According to GGA-PBEsol, an InCl(100) slab [Cmcm] (thickness t = 6.4 Å) has an electron affinity of 3.56 eV.

According to DFT-LDA, a free-standing 2D crystal of Ga₂SeS [R3m] (3-layer) has a cleavage energy of 0.16 J/m².

At the WC level, the (110) surface plane of periclase (MgO) (thickness t = 4.5 Å) (remark: doubtful: it includes the strain energy of another functional's geometry) shows a surface energy of 2.42 J/m². In the lab, MgO (Fm-3m) shows a mean surface energy of 1.04 J/m² (total surface energy, extrapolated to 0 K, heat of solution).

At the GGA-PBEsol level, a neutral missing Hf atom in HfZrO₄ [P2₁/m] (24-site supercell) shows a mean outward shift of the defect site's first shell of neighbours of 0.066 Å and a largest shift of a host atom of 0.305 Å.

According to r²SCAN, F incorporated on the O sublattice (site 3 of 3) in a sheet of SbAsO₄ (1/16 substitution) has a lattice constant a of 5.004 Å, a lattice constant b of 6.949 Å, a height between the outermost atoms of 3.434 Å, a mean distance from the doped site to its nearest neighbour of 1.912 Å and a change in area per atom of 2.596 %.

According to revPBE, an A-type Y₂O₃(112̄0) slab [P3̄m1] (thickness t = 11.0 Å) has an electron affinity of 1.43 eV. In the lab, Y2O3 (Ia-3) shows an electron affinity of 1.84 eV.

At the GGA-PBE level, Ga incorporated on the Ge sublattice (site 1 of 3) in Ge₃Si₇ [Cm] (1/9 substitution) (remark: doubtful: it includes the strain energy of another functional's geometry) shows a substitution energy of 0.43 eV.

At the MACE-MPA-0+D3(BJ) (machine-learned potential) level, a neutral missing In atom (site 1 of 2) in In₂GaAlP₄ [I4̄] (supercell size: 32 atoms, reference: pure elements) shows a formation energy of 2.86 eV.

According to r²SCAN, BiInAsSb [R3m] has a density of states within about 0.4 eV of the Fermi level of 0.569 states/eV per atom.

At the GGA-PBEsol level, SnSi₃Ge₄ [P4̄3m] shows an energy of mixing from SiGe and SnGe in the F-43m structure of 36.57 meV/atom.

According to GGA-PBE, a neutral Te vacancy in SnGeSeTe [R3m] (28-atom cell) has a theoretical widest gap near the Fermi level of 0.305 eV and a theoretical gap between filled and empty levels of 0.000 eV.

According to GGA-PBEsol, a neutral missing Ge atom in GeSi₂C₂Sn [I4̄m2] (supercell size: 54 atoms, reference: pure elements) (remark: doubtful) has a formation energy of -0.44 eV.